## ScV6Ge6 (space group No. 191), (0001) facet
DFT-r2SCAN results
γ_surf: 1.77 J m⁻²

## chalcopyrite BeGeAs2, (213) facet
r2SCAN+rVV10 results
remark: may be polar
γ_surf: 1.21 J m⁻²

## SmCu4Ag (space group F-43m), (331) surface
DFT-r2SCAN results
γ_surf: 1.55 J m⁻²

## Sc2TiPt3 (space group No. 123), (111) facet
DFT-PBEsol results
γ_surf: 1.51 J m⁻²

## Ba17GaCr12S36 (space group P1), (101) surface
DFT-r2SCAN results
remark: may be polar
γ_surf: 0.66 J m⁻²

## Co2Ir (space group Cm), (20-1) surface
r2SCAN+rVV10 results
γ_surf: 2.60 J m⁻²

## Ca2Cu2Ga (space group No. 71), (112) facet
DFT-r2SCAN results
γ_surf: 0.89 J m⁻²

## Ni4Nb2O9 (space group Pbcn), (110) surface
r2SCAN+rVV10 results
γ_surf: 1.44 J m⁻²